We ran r2SCAN on the (211) surface of CoNiBe2 (space group P4/mmm) (no spin) and found that its work function is 4.81 eV.

We ran r²SCAN+rVV10 on the Y₃SbTe₂ (103) surface (space group Immm, no. 71) and found that its work function is 3.16 eV.

When the ordered Ta₀.₂Nb₀.₈C (310) surface (space group I4/m, no. 87) is calculated with r2SCAN, the work function is 3.61 eV.

When the In₂Sn (101̄2) surface (space group P3̄m1, no. 164) is calculated with r²SCAN+rVV10, the work function is 4.18 eV.

We ran r2SCAN on the PbP (010) surface (space group Pmma, no. 51) and found that its work function is 4.86 eV.

We ran r2SCAN on the Ta₂CuZn₃ (101̄0) surface (space group P6₃/mmc, no. 194) (another cut) and found that its work function is 4.01 eV.

When the (11-22) surface of W2ReC3 (space group P-6m2) is calculated with r2SCAN, the work function is 4.48 eV.

We ran r2SCAN on the Sc₂ReAl (210) surface (space group Fm3̄m, no. 225) and found that its work function is 3.51 eV.

We ran r2SCAN on the (110) surface of Ru4AlSi3 (space group P4/mmm) and found that its work function is 4.86 eV.

We ran r2SCAN on the CoB (210) surface (space group Pnma, no. 62) (no spin) and found that its work function is 5.33 eV.

We ran PBEsol on the MoZn₂ (101̄2) surface (space group P6₃/mmc, no. 194) and found that its work function is 4.36 eV.

When the La₃Ag (110) surface (space group P4/mmm, no. 123) is calculated with r2SCAN, the work function is 2.84 eV.